Calculated properties

| Compound | Space group | Functional | Remark | Formation energy from the elements [eV/atom] |
|---|---|---|---|---|
| As$_{4}$Cl$_{4}$S$_{2}$SeTe | Cm | rev-vdW-DF2 | doubtful: it relaxed to a cell whose proportions differ from the given one's by over 8% | -0.45 |